First-principles data

Compound & Space group & System & Functional & Remark & Result \\
\hline
Ti$_{3}$HfCN$_{3}$ & No. 160 & Mo-for-Ti substitution (site 1 of 3), +4.5% biaxial strain in the (0001) plane, 1/12 doping & PBEsol & - & lattice constant a 3.188 Å; lattice constant c 28.93 Å; mean distance from the doped site to its 6 nearest neighbours 2.223 Å; change in volume per atom 0.041 % \\
PbSnSe$_{2}$(11-20) slab & No. 166 & 4.3 Å thin film & PBEsol & - & mean distance to the nearest neighbour 2.758 Å; distance between the film's outermost nuclei 2.018 Å; shortest distance between two atoms 2.732 Å \\
Al4N2SbP & Pm & neutral P-on-Sb antisite, 32-atom cell & r2SCAN & - & density of states within about 0.4 eV of the Fermi level 0.093 states/eV per atom \\
rutile-type VF$_{2}$ & - & H-for-F substitution, +0.5% biaxial strain in the (001) plane, 1/16 doping & PW91 & doubtful: it includes the strain energy of another functional's geometry & substitution energy 4.2 eV \\